Calculations on BaSrH2Se in Cmcm with HSE06 yield a theoretical least direct gap of 3.44 eV and a theoretical band gap with spin-orbit coupling of 3.41 eV. Calculations on NiZn2 in Pnma with r2SCAN yield a field gradient Vzz (Ni) of -1.82 ×10²¹ V/m², a field gradient's asymmetry (Ni) of 0.21, a quadrupole coupling size (Ni) of 7.15 MHz and a highest NQR line (Ni) of 3.60 MHz. With r2SCAN, we obtain for AgGa2Al2 in R-3m a states at the Fermi level per eV per atom of its element (Ag 4d) of 0.060, a states at the Fermi level per eV per atom of its element (Ga 4s) of 0.13, a states at the Fermi level per eV per atom of its element (Ga 4p) of 0.23 and a states at the Fermi level per eV per atom of its element (Al 3p) of 0.28. Calculations on CsVSe3 in C222_1 with r2SCAN+rVV10 yield an interband ε2 (0.5 eV) of 4.4, an interband ε2 (0.75 eV) of 1.9, an interband ε2 (1 eV) of 3.3, an interband ε2 (1.25 eV) of 4.3, an interband ε2 (1.5 eV) of 11 and an interband ε2 (2 eV) of 8.2. Calculations on C22H38O6 in P1 with r2SCAN+rVV10 yield an energy above hull of 156 meV/atom, a cohesive energy of 4.44 eV/atom and a density of 1.30 g/cm³. With r2SCAN+rVV10, we obtain for K3Ce2YSe6 in C2/m an energy above hull of 4 meV/atom, a cohesive energy of 4.70 eV/atom and a density of 4.39 g/cm³. With r2SCAN+rVV10, we obtain for TlCuTiTe3 in P2_1/m a distance to the next valence band of 0.02 eV. Calculations on strontium sulfoapatite (Sr10(PO4)6S) with r2SCAN yield a mean Bader charge (Sr) of 1.67 e, a mean Bader charge (P) of 3.86 e, a mean Bader charge (O) of -1.60 e and a mean Bader charge (S) of -1.50 e. Calculations on Zr4AgIn in Cmmm with r2SCAN yield a width of hyperbolic range of 0.00 eV and a mean interband ε2 from 800 to 2500 nm of 40. Calculations on Sr2CaAu4Ga3 in P-4m2 with r2SCAN (remark: metallic, and in good metals electrons carry most of the heat) yield a mean sound speed of 1.59 km/s, a Debye temperature of 166 K and a minimum lattice thermal conductivity of 0.41 W/(m K). Calculations on AuAsSe in Cm with r2SCAN+rVV10 yield a unscreened plasma energy of free electrons of 2.86 eV, a least unscreened plasma energy over polarisations of 1.70 eV, a lowest plasmon of 11.74 eV, an interband onset of 0.48 eV, a sunlight absorbed by an opaque piece of 51 % and a daylight through a 10 nm film of 29 %. With r2SCAN, we obtain for Cu2Cr3TiSe8 in R-3m an electrons per atom (filled shells, Cu 3d) of 9.7, a band centre from the Fermi level (filled shells, Cu 3d) of -2.15 eV, an electrons per atom (filled shells, Cr 3d) of 4.7, a band centre from the Fermi level (filled shells, Cr 3d) of -2.16 eV, an electrons per atom (filled shells, Ti 3d) of 2.6 and a band centre from the Fermi level (filled shells, Ti 3d) of -2.79 eV.